First-principles data

Compound  Space group  Functional  Result
GaSb(111)B covered by Ta5N6(0001), lattice match 2  -  r2SCAN+rVV10  shortest interfacial contact distance 2.36 Å; interface dipole Δ -0.289 eV
Cu3Au(111) covered by Pa(110)  -  r2SCAN+rVV10  work of separation 3.19 J/m2; shortest interfacial contact distance 2.77 Å; work function difference (Pa minus Cu3Au) -1.18 eV
P3221 SiO2(10-10) on F-43m BeTe(110)  -  r2SCAN+rVV10 with HSE06 band edges  valence band discontinuity ΔE_v (positive if higher in SiO2) -4.07 eV; conduction band discontinuity ΔE_c (positive if higher in SiO2) 1.41 eV
Y2ZrN3(10-1) surface  C2/m, monoclinic  r²SCAN  γ_surf 1.3 J/m2